When a potassium-for-gallium substitution in monoclinic Ga2O3 (on the Ga site with 6 O neighbours at a mean 2.00 Å, net spin 1 μB at charge -1 and 0 μB at charge -2) is calculated with HISS (remark: one charge is never the lowest (negative U); such values missed their lab check), the emission width at 0 K (electron capture at charge -1) is 0.59 eV.
We ran binary-encounter-Bethe (BEB) theory on G0W0 levels//ωB97X-D3(BJ) on gaseous NbF3Cl2 (name: dichlorotrifluoroniobium) (remark: not checked against measurements) and found that its electron-impact ionization rate coefficient (Maxwellian electrons, kT = 2 eV) is 9.8e-17 m³/s, its electron-impact ionization rate coefficient (Maxwellian electrons, kT = 3 eV) is 1.3e-15 m³/s, its electron-impact ionization rate coefficient (Maxwellian electrons, kT = 5 eV) is 1.1e-14 m³/s and its electron-impact ionization rate coefficient (Maxwellian electrons, kT = 10 eV) is 7.4e-14 m³/s.
We ran r²SCAN-D4//ωB97X-D3(BJ) on gaseous Mo(N(CH3)2)3(SiHCl2) and found that its energy of the triplet relative to the singlet is 2.6 kJ/mol.
When the aqueous cleavage of the Si-H bond of Si(CH3)3-H (a cluster model of hydrogen-rich SiC or SiCO) by water (3 further explicit waters, in pure water, direct path with no adduct) is calculated with B3LYP-D4/C-PCM (remark: this method missed its lab check), the Gibbs energy rise at 25 °C (between the two points that set ωB97M-V's barrier) is 168.1 kJ/mol.
We ran HSE on the complex formed by a niobium-for-zirconium substitution and a strontium-for-zirconium substitution in m-ZrO2 (charge -2, spin 1/2, about C1 symmetry, nucleus: Zr with 7 O at 1.99 to 2.31 Å, 3.92 Å from the atom with the most spin) (remark: hardly checked against measurements for such a metal; the isotropic part is numerically unsure by about 3 MHz; the isotropic part lacks core polarization) and found that its isotropic ⁹¹Zr hyperfine coupling a is 3.77 MHz.
We ran PBEsol (partly with r²SCAN force constants) + T-matrix on an antimony-for-aluminum substitution in wurtzite AlN (charge +2) (remark: not checked against measurements; the defect's scattering is probably a little low; a charged defect's resonance can depend on the cell's size) and found that its lowest resonant phonon-scattering frequency (sharp or broad, from the scattering phase shifts) is 4.1 THz.
When the reaction F* + H* → HF(g) (recombinative desorption) at facing atoms of two dimer rows (Ge-F and Sn-H) on otherwise clean Ge(001)-2×1 (2.56 nm² cell) is calculated with transition-state theory on RPBE//r²SCAN+rVV10 (remark: r2SCAN+rVV10 missed its lab check on barriers), the log10 of the rate constant of crossing the barrier in s⁻¹ (300 °C) is 2.7, the log10 of the rate constant of crossing the barrier in s⁻¹ (400 °C) is 4.2 and the log10 of the rate constant of crossing the barrier in s⁻¹ (500 °C) is 5.4.
When one H atom on free-standing graphene with a six-atom hole (one ring) whose 6 rim atoms each carry one H is calculated with rev-vdW-DF2 on r²SCAN+rVV10 geometries (remark: barely checked against measurements), the binding energy (at its deepest site, against the free atom, positive if bound) is 2.04 eV, the energy relative to ½ H2 (at its deepest site) is 0.38 eV and the energy relative to an adatom on the pristine sheet (at its deepest site) is -1.09 eV.